First-principles data

Task: estimate the r2SCAN+rVV10 result for CrNaPo<sub>2</sub> in P-3m1.
Answer: volume magnetization μ<sub>0M</sub> 0.31 T and spin polarization at E<sub>F</sub> 99 %

Task: estimate the r2SCAN+rVV10 result for Np<sub>3</sub>MnK<sub>4</sub>S<sub>8</sub> in R-3m.
Answer: volume magnetization μ<sub>0M</sub> 0.17 T and spin polarization at E<sub>F</sub> 100 %

Q: What does r2SCAN+U give for TlPu2Br6 in P-31m?
A: The volume magnetization μ<sub>0M</sub> is 0.36 T.

Q: What does r²SCAN give for Cr<sub>2</sub>WV in Fm-3m?
A: The volume magnetization μ<sub>0M</sub> is 0.15 T and the spin polarization at E<sub>F</sub> is -35 %.